First-principles data

tetragonal Sn4PSe3 (100) (space group I4/mmm, no. 139) (14.5 Å slab) was studied in EV93, where its DOS within ~0.2 eV of EF equals 0.372 states/eV per atom.

Within DFT-LDA, S_Br (site 2 of 2) in rhombohedral ScTl2InBr6 (space group R3, no. 146) (1-in-18 replacement) is found to have a net spin magnetization integrated over the cell of 0.999 μB and a maximum local spin moment of 0.439 μB.

Within BEEF-vdW, a neutral Sc-on-Rh antisite in YScRhNi (space group F-43m) (32-atom cell, from the pure elements) (remark: doubtful: it includes the strain energy of another functional's geometry) is found to have a formation energy E_f of 3.00 eV.

Al substituting for Ge in Ta2Ge (space group Pnma) (1 in 8) was studied in DFT (r2SCAN), where its DOS within ~0.4 eV of EF equals 0.325 states/eV per atom.

I_S (site 1 of 4) in triclinic AsTeS2 (space group P1, no. 1) (doped with 6.25% iodine) was studied in r²SCAN+D3(BJ), where its calculated largest spacing between adjacent energy levels near the Fermi level equals 0.633 eV and its calculated E_LUMO − E_HOMO equals 0.000 eV.

Within hybrid DFT (HSE06), Mg_Na (11-fold site) in tetragonal Na3CoO2 (space group P42/mnm, no. 136) (1-in-24 replacement) is found to have a lattice parameter along the a axis of 9.344 Å, a c of 4.635 Å, a mean distance between the dopant and its 2 nearest neighbours of 1.978 Å and an atomic volume change ΔΩ/Ω0 of -0.166 %.

Within BEEF-vdW, Cd_Zn (next to 1 Ni and 2 Zn) in orthorhombic La2NiZn3 (space group Pmm2, no. 25) (1-in-12 replacement) is found to have an energy of substitution of 0.16 eV.

Within DFT (PBEsol), N_O (site 2 of 3) in monoclinic BaV2O6 (space group C2/m, no. 12) (1-in-36 replacement) is found to have a lattice parameter along the a axis of 11.77 Å, a b of 3.743 Å, a c of 7.441 Å, a mean distance between the dopant and its 3 nearest neighbours of 1.970 Å and an atomic volume change ΔΩ/Ω0 of 0.281 %.

tetragonal Hg2ZnTe3 (100) (space group I-4m2, no. 119) (6.7 Å slab) was studied in DFT (r2SCAN), where its CBM depth below vacuum equals 3.95 eV.

rhombohedral Pd4Ag (10-11) (space group R-3m, no. 166) (7.1 Å slab) was studied in DFT (r2SCAN), where its E_surf equals 1.66 J/m2.

Neutral Al_P (site 5 of 6) in rhombohedral In6AlP6Sb (space group R3m, no. 160) (42-atom supercell) was studied in DFT (r2SCAN) (remark: doubtful: the moment doesn't fit the electron count, so bands are partly filled on this k-mesh), where its net spin magnetization integrated over the cell equals 1.111 μB and its maximum local spin moment equals 0.177 μB.

Within DFT (r2SCAN), neutral V_Bi in trigonal Zr6RuBi2 (space group P31m, no. 157) (27 atoms per supercell, pure elements as reference) is found to have a formation energy E_f of 3.57 eV.